First-principles data

Ni segregant at the coincidence interface between Mo(110) and β-Si$_3$N$_4$(0001), one solute atom per 1.05 nm², matched at 15:2 surface cells, rotated by 19.5°, Si3N4 strained by 3.6% and 1.5% | DFT-r2SCAN (remark: this method missed its lab check; an idealized interface, with no sites tried inside the Si3N4; the fracture surfaces are metastable; includes a transfer of charge that parted faces wouldn't have) | Rice-Wang ΔW$_{sep}$ per solute, solute retained on the cleaved Si$_3$N$_4$ surface (< 0 embrittling): 0.11 eV | ΔW$_{sep}$/A, solute on the Si$_3$N$_4$ fracture surface: 0.02 J/m²
m-phase ZrO$_2$ (P21/c) with a silicon content of 6.25% of all cations, clamped to the polar phase's (111) plane at +2% biaxial strain, in its own lowest orientation, one quasi-random Zr30Si2O64 cell | r²SCAN+rVV10 | Bader charge of Si (average): 3.28 e | Bader charge of Zr (average): 2.68 e | Bader charge of O (average): -1.36 e
ZrO$_2$, tetragonal, S.G. P42/nmc, 6.25% of cation sites occupied by Sn, stress-free, one quasi-random Zr30Sn2O64 cell | r²SCAN+rVV10 | average dynamical charge of Sn, Born (transverse): 4.43 e | average dynamical charge of Zr, Born (transverse): 5.43 e | average dynamical charge of O, Born (transverse): -2.68 e
molecular O$_2$ at an interstitial site in a-In-Zn-O (In:Zn atomic ratio 2:1), at a site beside a void where it rests at charge 0 as a triplet O2 molecule, with O bonded to Zn at 2.33 Å, and O bonded to Zn at 2.35 Å, Fermi level at the conduction band minimum, against O2 gas | DFT-r2SCAN (remark: a learned potential made the glass; not checked against measurements, and a related check on crystals missed; without dispersion; one site in one model; includes a lasting rearrangement of the glass) | formation energy in charge state -1: 0.13 eV | formation energy in charge state -2: -0.30 eV
amorphous In-Ga-Zn-O (In:Ga:Zn = 5:1:3), O atom (bonded to 1 In, 1 Ga and 1 Zn at 1.88 to 2.11 Å), defect-free, quenched sample 3 | DFT-r2SCAN (remark: such values missed their lab check; a learned potential made the glass) | ¹⁷O NMR quadrupolar coupling parameter C_Q: 5.64 MHz | quadrupole asymmetry parameter η: 0.11
lone Rh adatom at a step of W(110) whose edge runs along a close-packed row | transition-state theory on PBEsol with r²SCAN+rVV10's prefactor (remark: the same calculation in r2SCAN+rVV10 missed its lab check on barriers; the prefactor is assumed, and may be tenfold off) | push-out rate per path for descending the step at 25 °C: 6.2e-15 s⁻¹ | push-out rate per path for descending the step at 100 °C: 1.3e-09 s⁻¹ | push-out rate per path for descending the step at 250 °C: 0.0014 s⁻¹ | push-out rate per path for descending the step at 400 °C: 3.2 s⁻¹
pristine AlN (10-10) facet, surface N atom (bonded to 3 Al, and to C of the adsorbate; 0.1 Å above the adsorbate-free surface's top heavy atom) beside reacted acetylacetone (enol) (split into C5H7O2 (on Al and N) and H (on N)), coverage 1.08 per nm² | r²SCAN+rVV10 (remark: other products may be lower) | minimum N–Al bond length: 1.90 Å | d$_{max}$(N–Al): 1.93 Å | bond length between surface N and adsorbate C: 1.56 Å
ScAl$_7$N$_8$ in No. 8, Si replacing N ($\mathrm{Si_{N}}$), an ordered alloy, on the 2a site with 4 Al neighbours at a mean 1.94 Å, in the growth that favours it most, with chemical potentials relative to the elements of 0 eV for Si and -2.61 eV for N | r²SCAN with HSE06 band edges (remark: an unsure finite-size correction; the host itself is unstable; the chemical potentials are unsure; not checked against measurements) | defect formation energy at the valence band maximum (q = +5): -4.45 eV